{"formula": "PdNiCu", "sg": "I4mm, No. 107", "case": "neutral Cu-on-Ni antisite defect, 27-atom supercell, elemental reference states", "xc": "r2SCAN", "remark": "doubtful: it includes the strain energy of another functional's geometry", "formation energy [eV]": -0.31}